DFT results

HSE06 gives V_As near the HfO₂/InAs(001) interface (In-terminated InAs) (8.1 Å into the InAs from interface 1, the upper cation-terminated (001) face of InAs against HfO₂, site bonded to 4 In) (remark: one site in one model; one charge is only metastable; this method missed its lab check) a transition level above valence band of InAs (+1/-1) of 0.67 eV, a transition level below conduction band of InAs (+1/-1) of -0.42 eV, a transition level above valence band of amorphous HfO2 (+1/-1) of 3.22 eV, a transition level below conduction band of amorphous HfO2 (+1/-1) of 2.33 eV, a transition level above valence band of InAs (0/-1) of 0.57 eV and a transition level below conduction band of InAs (0/-1) of -0.33 eV.